Crystal, Case, Method, Remark, Energy of mixing from GeSb2SeTe3 and GeSb2STe3 as such sheets [meV/atom]
Ge3Sb6Se2STe9, ultrathin sheet, revTPSS, doubtful: it includes the strain energy of another functional's geometry, 1.797